First-principles data

[r2SCAN meta-GGA] In2AgLiTe4 (I-4, no. 82): mass per unit volume = 5.26 g/cm³, decomposition energy ΔEd (compound minus competing phases) = 0 meV atom⁻¹, cohesion energy = 2.87 eV atom⁻¹
[r2SCAN meta-GGA] NiUC2 (P4/nmm, no. 129): energetic preference for ferromagnetism over the lowest-lying alternative ordering = 10 meV per magnetic atom
[r2SCAN meta-GGA] In5Pd4Ni (P4/mmm, no. 123): average volume per atom = 17.0 Å^3/atom
[r2SCAN meta-GGA] AlWB MAB phase(170) surface: E_surf = 2.17 J/m^2
[perturbation theory (r²SCAN)] GaAlTe2 (R3m), temperature: 600, bands: hse06, carriers: holes, doping: 19: ε_inf specified in the AMSET settings = 7.8
[Boltzmann equation in r²SCAN+U] W2V2BiSmO12 (P21, no. 4), temperature: 300 (remark: without scattering by spins): average κ_lat (r2SCAN+U, 300 K) = 2.58 W/(m·K), lattice thermal conductivity along the least conductive direction at 300 K (BTE, r2SCAN+U) = 1.99 W/(m·K), ratio of κph along the most conductive direction to that along the least conductive (300 K, Boltzmann equation, r²SCAN+U) = 1.69
[r2SCAN meta-GGA] Sc4SrO6 (Cmcm, no. 63): magnetization M = 0.00 Bohr magnetons per atom
[HSE06 hybrid DFT] PdCdLa2O6 (P21/c, no. 14): theoretical E_gap = 3.03 eV
[r2SCAN meta-GGA] Ba3Pt (Pnma), element: Pt: average Pt 4f7/2 screening shift = 0.79 eV
[r2SCAN meta-GGA] Mo3CaO6 (Cm, no. 8): largest atomic magnetic moment = 0.54 μ_B, magnetisation μ0M = 0.00 T
[r2SCAN meta-GGA] LuB3O6 (R3c, no. 161): mass per unit volume = 4.60 g/cm³, decomposition energy ΔEd (compound minus competing phases) = 80 meV atom⁻¹, cohesion energy = 6.83 eV atom⁻¹
[r2SCAN meta-GGA] MgTm5CaS8 (Cmc21, no. 36): average volume per atom = 20.9 Å^3/atom